First-principles data

1. B2 Ga1 in #191: HSE06 lowest optical phonon at the zone centre (negative if imaginary) 110.4 cm⁻¹
2. Pd1 Sn1 in #194, in the AuSn lattice: HSE06 lowest optical phonon at the zone centre (negative if imaginary) 61.63 cm⁻¹
3. Li1 P1 Sr1 in #187, under biaxial strain of +2.4% in the (11$\bar{2}$0) plane: sX-LDA lowest optical phonon at the zone centre (negative if imaginary) 123.0 cm⁻¹
4. CsCl-type RhIn in Pm-3m, +1.6% biaxial strain in the (110) plane, other dimensions held: HISS lowest optical phonon at the zone centre (negative if imaginary) 157.4 cm⁻¹
5. Al1 Co1 Pt1 Ti1 in #216: r2SCAN (remark: not the ground state) lowest optical phonon at the zone centre (negative if imaginary) 167.0 cm⁻¹
6. As1 Cl6 K1 Mg1 in #149: r2SCAN lowest optical phonon at the zone centre (negative if imaginary) 56.93 cm⁻¹, mean electronic relative permittivity 3.042, long-wavelength refractive index (mean over directions) 1.744, birefringence (extraordinary less ordinary index) -0.156
7. Pd3 Pt4 Si1 in #139, under +2.25% shear between [110] and [001]: PET-OMat-S (machine-learned potential) lowest optical phonon at the zone centre (negative if imaginary) 61.84 cm⁻¹
8. Nb1 Pt1 Ru2 in #123, under +2.25% shear between [100] and [001]: HSE06 lowest optical phonon at the zone centre (negative if imaginary) 115.1 cm⁻¹
9. O6 Pb1 Ra1 W1 in #149: PET-MAD-S 1.6 (machine-learned potential) lowest optical phonon at the zone centre (negative if imaginary) 49.96 cm⁻¹
10. N3 W1 Zr2 in #71: MACE-MPA-0 (machine-learned potential) lowest optical phonon at the zone centre (negative if imaginary) -78.32 cm⁻¹
11. Sn5S2Se2Te in R3m, on the lattice of Ge5S2Se2Te: PET-MAD-S 1.6 (machine-learned potential) lowest optical phonon at the zone centre (negative if imaginary) 46.17 cm⁻¹
12. Pb3SSe2 in C2/m: PET-OMat-S (machine-learned potential) lowest optical phonon at the zone centre (negative if imaginary) 10.03 cm⁻¹